First-principles data

With transition-state theory with Eckart tunneling on ωB97M-V//ωB97X-D3(BJ), we obtain for the gas-phase reaction WF6 + Si(OCH3)(OSiH3)3 → W(CH3O)F5 + SiF(OSiH3)3 (second reactant: a molecular model of a methoxy group; surface modeled: silica) (remark: not checked against measurements; part of the path wasn't followed, so the barrier may be higher) a log10 of the bimolecular rate constant in cm³/(molecule·s) at 100 °C (high-pressure limit) of -24.2, a log10 of the bimolecular rate constant in cm³/(molecule·s) at 200 °C (high-pressure limit) of -22.6, a log10 of the bimolecular rate constant in cm³/(molecule·s) at 300 °C (high-pressure limit) of -21.6 and a log10 of the bimolecular rate constant in cm³/(molecule·s) at 400 °C (high-pressure limit) of -20.8.
Calculations on the reaction O-H* + benzaldehyde → O-(benzaldehyde·H)* on methylated amorphous SiO<sub>2</sub> with 2.8 Si-CH<sub>3</sub>/nm² and 1.4 OH/nm² (model of SiOCH) (1.45 nm² cell) with ωB97M-V//r2SCAN+rVV10 with a CCSD(T) cluster correction (remark: r2SCAN+rVV10 missed its lab check on barriers; one patch of a glass that a learned potential made; the slab may have a lower form) yield a TS energy relative to separated reactants of 0.92 eV.
Calculations on the dissociation of OsO<sub>2</sub>F into OsO<sub>2</sub> and F in the gas phase with B2GP-PLYP-D3(BJ)//ωB97X-D3(BJ) (remark: not checked against measurements) yield a ΔE<sub>diss</sub>(0 K) of 5.04 eV.
With harmonic transition-state theory on r2SCAN+rVV10//rev-vdW-DF2, we obtain for the reaction CH2NH* → CH2* + NH* on Al-terminated γ-TiAl(110) (remark: the same calculation in rev-vdW-DF2 missed its lab check on barriers; the slab's lower magnetic state isn't used) a log10 of the forward rate constant in s⁻¹ at 200 °C of 6.5, a log10 of the forward rate constant in s⁻¹ at 300 °C of 7.7, a log10 of the forward rate constant in s⁻¹ at 400 °C of 8.6, a log10 k<sub>b</sub> (s⁻¹ per site, unit coverages) at 300 °C of -6.5 and a log10 γ at 300 °C, γ = reaction probability per gas-surface collision of 0.0.
Calculations on bis(ethylbenzene)molybdenum adsorbed on a full inhibitor layer of acetylacetone (enol) (bound by Hacac → C5H7O2* + ½ H2; 3.3 per nm²), less one molecule per cell, on clean Mo(110) (1.54 nm² cell) with transition-state theory on optB88-vdW//r2SCAN+rVV10 (remark: not checked against measurements; with estimated vibrations) yield an activation energy for molecular desorption from the Arrhenius equation at 250 °C of 0.99 eV, a log10 of the molecular desorption rate constant in s⁻¹ at 150 °C of 6.6, a log10 of the molecular desorption rate constant in s⁻¹ at 250 °C of 8.9 and a log10 of the molecular desorption rate constant in s⁻¹ at 350 °C of 10.4.
Calculations on the reaction O-H* + Hf(NMe2)4 → O-Hf(NMe2)3* + HNMe2 (Hf(NMe2)4 = tetrakis(dimethylamido)hafnium) at a full inhibitor layer of iodoethane (bound by EtI → C2H5* + I*; 1.7 per nm²) on amorphous HfO2 with 6.7 OH per nm² (1.19 nm² cell, gas at 10 Pa) with transition-state theory on ωB97M-V//r2SCAN+rVV10 (remark: not checked against measurements; one patch of a glass that a learned potential made; other bonds change too; with estimated vibrations) yield a log10 of the reverse rate constant in s⁻¹ at 250 °C of 8.2, an Arrhenius activation energy for product desorption into the gas phase at 250 °C of 1.01 eV, a decadic logarithm of the rate constant for release of the gaseous product from the surface in s⁻¹ at 250 °C of 9.5 and a log10 of the reactive sticking coefficient at 250 °C of 0.0.
With optB88-vdW//rev-vdW-DF2, we obtain for SiHBr<sub>2</sub> bound to the Si-terminated (210) face of TiSi (unit cell with b < c < a) (remark: the same calculation in rev-vdW-DF2 missed its lab check) an E<sub>f</sub> [HBr(g)/SiH<sub>4</sub>(g)/H<sub>2</sub>(g) reference] of -3.25 eV.
With a collision-limit estimate on r2SCAN-D4//PBE0-D3(BJ), we obtain for the gas-phase reaction Pt(CO)3(PEt3) → Pt(CO)2(PEt3) + CO (remark: not checked against measurements) an upper-limit estimate of log10(k<sub>∞</sub> / s⁻¹) at T = 200 °C of 8.8, an upper-limit estimate of log10(k<sub>∞</sub> / s⁻¹) at T = 300 °C of 10.5 and an upper-limit estimate of log10(k<sub>∞</sub> / s⁻¹) at T = 400 °C of 11.7.
With r2SCAN+rVV10, we obtain for a free-standing (111) film of 5 cation layers cut from polar orthorhombic (Pca21) Hf0.5Zr0.5O2 (polar axis c, Hf and Zr in alternate planes, with 4 × (O replaced by NH) on each face per 45 Å² cell) (remark: the same calculation in HSE06 missed its lab check; sensitive to the arrangement of H; the k-mesh can miss a band edge) a bulk-based ionization potential (IP) of the positive polar face of 4.77 eV and a depth of the bulk valence band maximum below the vacuum level of the negative polar face of 6.49 eV.
Calculations on the reaction AsH2C(CH3)3(g) → AsHC(CH3)3* + H* (dissociative adsorption) at the two atoms of the upper terrace's last dimer (bare Si and bare Si) on otherwise H-covered Si(001)-2×1 with rebonded SB steps (4.73 nm² cell) with transition-state theory on rev-vdW-DF2//r2SCAN+rVV10 (remark: r2SCAN+rVV10 missed its lab check on barriers) yield a log k (base 10, s⁻¹) referenced to the adsorbed state, T = 400 °C of 9.9, a log k (base 10, s⁻¹) referenced to the adsorbed state, T = 600 °C of 10.6, a log k (base 10, s⁻¹) referenced to the adsorbed state, T = 800 °C of 11.0 and a log k (base 10, s⁻¹) referenced to the adsorbed state, T = 1000 °C of 11.3.
With r2SCAN-D4//ωB97X-D3(BJ), we obtain for the gas-phase DEA reaction CF<sub>3</sub>SH + e⁻ → CF<sub>2</sub>SH⁻ + F (parent molecule: trifluoromethanethiol) (remark: not checked against measurements) a thermochemical onset at 0 K of 3.71 eV.
Calculations on Fe (single atom) / free-standing pristine 1L InSe (at its deepest site) with r2SCAN+rVV10 yield an atom-to-midplane distance of the sheet of 0.00 Å, a QTAIM charge of Fe of -0.01 e, a Hirshfeld spin moment of Fe of 2.13 μ_B, a total magnetisation of 2 μ_B and a minimum Fe–In distance of 2.65 Å.
With r2SCAN on HSE06 geometries, we obtain for a substitutional Cl impurity at the C site (ClC) in 4H-CSi (space group P6<sub>3</sub>mc) (4H polytype, charge 0, spin 1/2, on the hexagonal site of C, about Cs symmetry, nucleus: Cl with 3 Si at 2.20 to 2.51 Å, part of the defect, 2.51 Å from the atom with the most spin) a ³⁵Cl quadrupole coupling constant of 19.2 MHz and a Voronoi atomic spin population ρ of 0.016 electrons.
With hybrid DFT (HSE06), we obtain for a H–P defect pair (H<sub>i</sub>–P<sub>Si</sub>) in β-N<sub>4</sub>Si<sub>3</sub> (space group P6<sub>3</sub>/m) (charge +1, spin 1/2, about C1 symmetry, nucleus: N with 3 Si at 1.73 to 1.75 Å, 2.41 Å from the atom with the most spin) (remark: this charge is never the stable one) a spin-up minus spin-down p occupation in the atom's PAW sphere of 0.033 electrons.
Calculations on a Mo atom (in Cl3Mo; bonded to 3 Cl, and to 3 Ru of the surface) of the adsorbed product of the step MoCl4* → MoCl3* + Cl* (earlier: MoCl5 dissociates at its bond to Cl) on clean Ru(0001) (coverage 0.99 per nm²) with RPBE ΔSCF on r2SCAN+rVV10 geometries (remark: not checked against measurements; the product may have lower forms; less sure for a transition metal in a compound) yield a Mo 3d5/2 chemical shift ΔE<sub>B</sub> referenced to Mo with 6 C neighbours in hexacarbonylmolybdenum vapour after adding the work function of the surface without the adsorbate of -1.67 eV.
Calculations on gaseous Cu(NH2)2Cl with PBE0-D3(BJ)//ωB97X-D3(BJ) (remark: spin-contaminated) yield a spin-splitting energy E(S = 1) − E(S = 0) of 11.9 kJ mol⁻¹.
Calculations on gaseous Zn(acac)2(OH2) (acac: acetylacetonato) with PBE0-D3(BJ) yield an electric dipole moment of 2.60 D, a highest occupied molecular orbital (HOMO) energy of -6.91 eV, a calculated E<sub>gap</sub> (HOMO-LUMO) of 5.39 eV, a ZPE of 657.6 kJ mol⁻¹, a S⦵(298 K) of 624 J/(mol K) and a strongest infrared absorption peak, harmonic wavenumber of 1639 cm-1.
With HSE06 on r2SCAN geometries, we obtain for an O atom (bonded to 4 Zn; 3.51 Å from the defect) at interstitial H (charge -1; as a hydroxyl; nearest metals Zn at 2.4 Å, Zn at 2.4 Å, In at 2.6 Å, Zn at 2.7 Å and Zn at 2.7 Å) in amorphous 1:3:6 indium-gallium-zinc oxide (remark: such values missed their lab check; a learned potential made the glass; metals trap two of the electrons, and in HSE06 such forms are almost never as stable as charge +1) a nuclear quadrupole coupling constant C_Q of ¹⁷O of 1.68 MHz.
Calculations on wurtzite GaN with La on 16.7% of the cation sites ((0001) film at -1% biaxial strain, one quasi-random Ga40La8N48 cell) with DFT (r2SCAN) (remark: not checked against measurements) yield a kt² of 1.3 %.
Calculations on (Ga, Mo) co-doped rutile TiO<sub>2</sub> with 2 Ga and 1 Mo on Ti sites in 8 formula units (lowest arrangement found, stress-free, space group Imm2) with r2SCAN+rVV10 (remark: not checked against measurements) yield an effective co-ordination number of molybdenum of 5.3, a largest Mo displacement magnitude u<sub>max</sub> from ideal positions of 0.23 Å, an average Ga–ligand bond length of 1.983 Å, a shortest Ga bond length of 1.955 Å, an effective co-ordination number of gallium of 6 and a largest Ga displacement magnitude u<sub>max</sub> from ideal positions of 0.05 Å.
With rev-vdW-DF2, we obtain for a 4-atom Rh cluster on bare MgO(100) (lowest form found, unreacted with the surface) (remark: the same calculation in r2SCAN+rVV10 missed its lab check) an E<sub>b</sub> = [n E<sub>adatom</sub>/slab − E<sub>cluster</sub>/slab − (n − 1) E<sub>slab</sub>]/n of 1.75 eV, a binding energy of one atom to the rest of the adsorbed cluster, relative to an isolated adatom (positive if bound) of 2.69 eV, a formation energy per atom with respect to bulk metal of 2.64 eV, a cluster binding energy per atom with respect to atoms in vacuum (> 0 if bound) of 3.47 eV and an energy to split into supported clusters of 2 and 2 atoms of 3.30 eV.
With DFT-PBEsol, we obtain for a substitutional P impurity at the O site (PO) in rhombohedral GaInO<sub>4</sub>Zn (space group R3m) (ordered model, (3 Ga + 1 Zn)-coordinated O site, charge -1) (remark: its small supercell probably lowers the symmetry) a smallest eigenvalue of the on-site force-constant matrix of P of 11.6 eV/Å², a P self-force constant in the principal direction of intermediate stiffness of 20.8 eV/Å² and a P self-force constant along the stiffest principal axis of 20.8 eV/Å².
Calculations on substitutional N (NGe) in alpha-Ge (at the measured lattice, charge 0, spin 1/2, about C3v symmetry, nucleus: Ge with 1 N at 2.12 Å and 3 Ge at 2.49 to 2.50 Å, with the most spin, mean of 3 alike) with hybrid DFT (HSE06) (remark: probably depends on the cell's size; sensitive to the k-mesh; the isotropic part lacks core polarization) yield a principal HFCC A(⁷³Ge), smallest in magnitude of -56.4 MHz, a ⁷³Ge principal hyperfine coupling constant of intermediate magnitude of -56.5 MHz and a ⁷³Ge principal hyperfine coupling constant (largest in magnitude) of -65.8 MHz.
Calculations on the Σ51 (551)[1-10] symmetric tilt grain boundary in diamond-cubic C with hybrid DFT (HSE06) (remark: not checked against measurements) yield an interfacial energy of the grain boundary of 2.604 J m-2.